Simulation summary

monoclinic ordered Mg0.5Cd0.25Hg0.25Te (space group Cm), (001) biaxial strain, ε = +1.5% | RPBE | hole eff. mass (directional harmonic avg.): 0.255 m₀ | strain energy per atom: 2.068 meV per atom | mean in-plane stress σ∥ (positive = tensile): 0.597 GPa
tetragonal C5Si4Ti (space group I-4m2) | DFT-PBE | hole eff. mass (directional harmonic avg.): 0.624 m₀ | G_Hill: 108.7 GPa | Hill Young's modulus EH: 275.8 GPa | c11: 433.2 GPa | c12: 32.23 GPa
orthorhombic O5TaV (space group Pmc21), constrained to the TaNbO5 lattice | DFT-r2SCAN (remark: doubtful) | hole eff. mass (directional harmonic avg.): 4.681 m₀
15R-SZn, -3.6% [11-20] uniaxial strain, lateral dimensions fixed | mBJ | hole eff. mass (directional harmonic avg.): 0.631 m₀ [experiment: unstrained SZn (phase not stated): hole mass = 0.57 m_e (average weighted mass)]
orthorhombic Al2ClN (space group Pmn21) | DFT (LDA) | hole eff. mass (directional harmonic avg.): 0.372 m₀
orthorhombic ordered Ge0.5Si0.5O2 (space group Cmmm), under 3 GPa pressure | DFT-PBEsol | hole eff. mass (directional harmonic avg.): 1.253 m₀
PbSeO3, sheet, +1.5% biaxial strain in its plane | DFT-PBEsol | hole eff. mass (directional harmonic avg.): 2.343 m₀ | strain energy per atom: 1.345 meV per atom | average in-plane stress (tensile positive): 0.363 N/m
cubic O2Ti (space group Fd-3m) | DFT-PBEsol (remark: doubtful) | hole eff. mass (directional harmonic avg.): 1.300 m₀ [experiment: O2Ti (anatase, I41/amd): hole mass = 0.8 m_e (298 K)]
CdHgZn3Se5 (space group Imm2) | DFT-r2SCAN | hole eff. mass (directional harmonic avg.): 0.206 m₀
trigonal ordered MgS0.75Te0.25 (space group P3m1) | PW91 | hole eff. mass (directional harmonic avg.): 0.428 m₀
tetragonal HLi4N (space group I41/a), (100) biaxial strain, ε = -2% | DFT-PBE | hole eff. mass (directional harmonic avg.): 2.275 m₀
rhombohedral AgBiO2 (space group R-3m), under biaxial strain of +1.5% in the (0001) plane, other dimensions fixed | PBE+D3(BJ) | hole eff. mass (directional harmonic avg.): 1.557 m₀ | strain energy per atom: 4.499 meV per atom | mean in-plane stress σ∥ (positive = tensile): 2.446 GPa
ordered In0.5Ga0.5Se, 2D form | PBE+SOC (remark: doubtful) | hole eff. mass (directional harmonic avg.): 0.298 m₀
CdSe2Sn, 2D form | DFT-r2SCAN | hole eff. mass (directional harmonic avg.): 0.665 m₀
AlNbO4 (space group P-4m2), at 5 GPa | DFT-PBEsol (remark: doubtful) | hole eff. mass (directional harmonic avg.): 1.056 m₀
monoclinic O6Si2Sn (space group C2), +2% [001] uniaxial strain, lateral dimensions fixed | rev-vdW-DF2 | hole eff. mass (directional harmonic avg.): 2.966 m₀ | strain energy per atom: 1.524 meV per atom | uniaxial stress (tension positive): 1.833 GPa